Relaxed structures from a DFT study of these cases:
- bulk wurtzite GaN; stress-free
- bulk cubic perovskite SrIrO3; stress-free
- a shorted capacitor of wurtzite GaN (0001) between IrO2-ended SrIrO3(001) electrodes; 8 cation planes thick, cubic perovskite SrIrO3 strained to fit the film, single domain

They can include metastable forms, forms that only their symmetry keeps from distorting, and reference structures, such as a clean host or a free molecule. Many lattices were held, and may come from another functional. Learned potentials proposed many of the starting structures, and made any amorphous part.

A periodic stack of film and electrode (72 Ga, 20 Ir, 72 N, 55 O and 15 Sr atoms), relaxed in r2SCAN+rVV10 with its third lattice vector free:
234
Lattice="0 5.5101 0 -14.3157 2.7551 0 -5.7847 0.825 34.9542" pbc="T T T"
Ga -14.257 2.812 0.042
Ga -4.831 2.821 0.026
Ga -6.467 5.519 0.015
Ga -3.407 5.56 0
Ga -7.918 2.744 0.065
N -11.145 2.736 1.823
N -14.35 2.78 1.947
N -1.621 2.839 1.88
N -12.73 5.515 1.894
N -9.591 5.518 1.928
N -3.229 5.539 1.924
N -7.99 2.738 2.043
N -4.771 2.799 1.998
N -6.379 5.503 2.025
Ga -1.635 0.966 2.54
Ga -12.7 3.68 2.531
Ga -4.827 0.955 2.603
Ga -9.583 3.678 2.55
Ga -6.398 3.675 2.619
Ga -3.211 3.72 2.607
Ga -14.308 6.436 2.551
Ga -11.148 6.446 2.553
Ga -7.992 6.407 2.598
N -1.62 0.949 4.491
N -12.744 3.681 4.488
N -9.587 3.68 4.52
N -3.194 3.702 4.546
N -14.34 6.439 4.498
N -11.165 6.443 4.512
N -4.792 0.939 4.554
N -6.387 3.678 4.572
N -7.987 6.423 4.558
Ga -14.34 2.772 5.125
Ga -12.747 5.518 5.139
Ga -11.163 2.762 5.158
Ga -7.991 2.758 5.16
Ga -4.793 2.775 5.182
Ga -1.61 2.775 5.164
Ga -9.579 5.511 5.161
Ga -6.389 5.52 5.177
Ga -3.203 5.539 5.173
N -14.354 2.768 7.084
N -11.173 2.763 7.11
N -7.99 2.765 7.119
N -4.798 2.769 7.131
N -1.622 2.767 7.112
N -12.764 5.519 7.093
N -9.582 5.517 7.115
N -6.39 5.523 7.132
N -3.208 5.526 7.121
Ga -12.765 3.683 7.735
Ga -9.58 3.682 7.746
Ga -14.349 6.444 7.737
Ga -11.172 6.434 7.738
Ga -7.989 6.439 7.747
Ga -4.802 0.933 7.762
Ga -1.621 0.931 7.751
Ga -6.398 3.683 7.754
Ga -3.213 3.689 7.757
N -4.798 0.93 9.716
N -1.624 0.927 9.704
N -12.763 3.677 9.687
N -9.572 3.677 9.7
N -6.39 3.68 9.712
N -3.214 3.686 9.711
N -14.35 6.439 9.691
N -11.168 6.428 9.688
N -7.982 6.436 9.703
Ga -14.35 2.763 10.339
Ga -11.167 2.756 10.314
Ga -7.98 2.761 10.343
Ga -15.94 5.521 10.337
Ga -12.76 5.514 10.322
Ga -9.573 5.517 10.329
Ga -6.39 5.519 10.339
Ga -4.801 2.764 10.356
Ga -3.213 5.519 10.355
N -11.16 2.748 12.259
N -14.35 2.759 12.293
N -7.968 2.754 12.302
N -4.792 2.757 12.317
N -15.941 5.517 12.286
N -12.755 5.511 12.273
N -9.562 5.51 12.281
N -6.376 5.513 12.291
N -3.212 5.514 12.314
Ga -15.938 3.689 12.933
Ga -12.739 3.67 12.902
Ga -9.578 3.667 12.903
Ga -6.38 3.687 12.938
Ga -14.348 6.422 12.916
Ga -11.157 6.425 12.906
Ga -7.965 6.418 12.924
Ga -4.802 0.92 12.958
Ga -3.201 3.678 12.954
N -12.733 3.659 14.841
N -9.59 3.656 14.843
N -11.161 6.407 14.848
N -4.807 0.923 14.927
N -15.949 3.701 14.889
N -6.374 3.7 14.899
N -3.205 3.681 14.919
N -14.365 6.419 14.865
N -7.951 6.41 14.88
Ga -14.337 2.762 15.444
Ga -7.987 2.758 15.449
Ga -11.163 2.716 15.513
Ga -4.801 2.765 15.544
Ga -12.764 5.497 15.476
Ga -9.562 5.493 15.48
Ga -3.206 5.521 15.542
Ga -15.938 5.525 15.579
Ga -6.381 5.515 15.602
N -14.327 2.78 17.351
N -7.998 2.774 17.351
N -12.802 5.477 17.402
N -9.531 5.472 17.407
N -11.163 2.652 17.476
N -4.814 2.782 17.496
N -3.188 5.542 17.497
N -15.956 5.541 17.613
N -6.363 5.529 17.686
Ga -15.866 3.636 18.064
Ga -12.732 3.644 18.05
Ga -9.591 3.641 18.055
Ga -6.456 3.602 18.095
Ga -11.168 6.284 18.102
Ga -14.294 6.49 18.134
Ga -8.049 6.491 18.148
Ga -4.713 0.997 18.2
Ga -3.275 3.744 18.193
O -12.725 3.612 19.925
O -9.626 3.631 19.934
O -6.75 3.306 19.978
O -15.615 3.35 19.983
O -3.699 3.903 20.04
O -4.354 1.137 20.092
Ir -11.187 5.084 20.267
Ir -8.306 1.972 20.354
Ir -5.556 4.959 20.405
Ir -14.078 7.486 20.351
Ir -16.823 4.921 20.463
O -12.568 6.351 20.835
O -9.838 6.388 20.836
O -7.032 6.145 20.998
O -15.366 6.16 21.02
Sr -16.941 7.702 22.247
O -17.505 5.208 22.322
Sr -11.209 2.238 22.403
Sr -5.663 2.234 22.356
O -5.064 4.704 22.353
O -13.755 2.561 22.498
O -8.326 2.635 22.546
Sr -13.781 4.974 22.501
Sr -8.649 5.003 22.505
O -11.248 4.637 22.621
O -15.812 3.375 24.077
O -15.228 6.126 24.124
O -7.195 6.117 24.146
O -9.914 6.613 24.144
Ir -16.96 5.055 24.241
O -4.389 1.228 24.3
Ir -5.48 5.041 24.324
Ir -8.292 2.257 24.443
Ir -14.112 7.804 24.364
O -6.606 3.375 24.521
Ir -11.177 5.064 24.526
O -12.494 6.586 24.461
O -18.077 6.723 24.583
O -9.552 3.84 24.711
O -12.749 3.785 24.869
O -16.66 4.881 26.225
Sr -11.082 2.323 26.292
Sr -5.378 2.319 26.321
Sr -14.181 5.093 26.329
O -5.715 5.379 26.301
O -14.433 7.811 26.307
Sr -16.942 7.927 26.301
O -8.489 2.049 26.448
Sr -8.214 5.017 26.463
O -10.804 5.344 26.461
O -18.355 6.538 27.792
O -12.334 3.464 28.049
O -6.72 3.457 28.105
O -12.928 6.212 28.059
Ir -16.949 5.181 28.225
Ir -14.035 7.91 28.238
O -18.395 3.763 28.307
Ir -5.499 5.047 28.311
O -15.723 6.757 28.29
Ir -8.401 2.32 28.447
Ir -11.23 5.147 28.358
O -15.305 3.977 28.532
O -9.492 4.05 28.515
O -7.144 6.244 28.551
O -10.135 6.822 28.655
O -17.263 5.549 30.117
Sr -16.882 8.013 30.058
Sr -5.508 2.325 30.163
O -13.758 7.805 30.218
Sr -11.4 2.533 30.327
O -11.794 4.98 30.262
Sr -14.158 5.327 30.254
O -8.06 2.446 30.429
O -5.681 4.814 30.365
Sr -8.247 5.08 30.391
O -18.223 3.838 31.634
O -10.033 6.467 31.581
O -15.492 3.897 31.681
O -15.656 6.707 31.837
O -9.879 3.886 31.91
Ir -16.902 5.192 32.155
O -6.356 1.084 32.335
Ir -14.274 2.497 32.265
Ir -11.357 5.21 32.268
O -18.565 6.194 32.333
Ir -19.255 7.897 32.336
Ir -8.862 2.283 32.432
O -12.816 6.577 32.527
O -12.774 3.81 32.569
N -7.509 6.456 32.964
N -16.903 5.338 34.248
N -7.449 5.759 34.176
N -15.162 8.107 34.206
N -10.706 5.417 34.266
N -18.578 8.156 34.286
N -9.016 2.723 34.381
O -5.82 2.722 34.531
N -13.777 5.364 34.592
N -12.116 2.651 34.659
Ga -16.833 3.499 34.751
Ga -7.417 3.628 34.899
Ga -18.444 6.318 34.875
Ga -15.33 6.301 34.878
